Computed values

DFT (r2SCAN) gives interstitial Si in cubic La2O3 (Ia-3) (remark: this charge state isn't settled) a shortest Si–O bond length, q = +3 of 1.63 Å, a shortest Si–O bond length, q = +2 of 1.70 Å and a shortest Si–O bond length, q = 0 of 1.76 Å.